Calculated properties

crystal	space group	theory	vib. free energy (50 K) [meV per atom]	vib. free energy (100 K) [meV per atom]	vib. free energy (200 K) [meV per atom]	vib. free energy (298 K) [meV per atom]	vib. free energy (600 K) [meV per atom]	vib. free energy (1000 K) [meV per atom]
SnIn₂CoO₆	R3, rhombohedral	r2SCAN+U	63	61	52	35	-53	-226
YBaTe₂F	P4/mmm, tetragonal	r2SCAN+rVV10	22	14	-15	-55	-223	-505
AgTiF5	C2/c	DFT (r2SCAN)	47	42	24	-3	-126	-345
GdFeO3-type barium zirconium sulfide	-	r2SCAN+rVV10	32	27	7	-24	-160	-401
CaSnWO6	P-31c	DFT (r2SCAN)	68	66	56	39	-48	-219
ZrYO₃	C2, monoclinic	DFT (r2SCAN)	60	59	50	33	-55	-229
iron dititanate	C2/c, monoclinic	r2SCAN+U	69	68	60	46	-34	-195
gadolinium fluorosulfide	P4/nmm, tetragonal	DFT (r2SCAN)	39	37	22	-2	-119	-332
Ag2HgSiSe3S	Cm	r2SCAN+rVV10	27	19	-10	-49	-212	-487
ZnGeTeO6	P312	DFT (r2SCAN)	76	75	67	53	-24	-180
ClO₂BF₄	Cc, monoclinic	r2SCAN+rVV10	83	80	67	47	-47	-223
BaCuScSe3	Cmcm	DFT (r2SCAN)	24	19	-5	-40	-191	-451
fcc calcium	-	DFT (r2SCAN)	20	15	-11	-49	-208	-480
BeMgTe₂	Pmn2₁, orthorhombic	r2SCAN+rVV10	39	34	15	-14	-144	-374
Si₃C	P4̄m2, tetragonal	DFT (r2SCAN)	78	77	71	60	-10	-157
Al₂TeS₂	I4₁md, tetragonal	r2SCAN+rVV10	46	43	27	3	-112	-322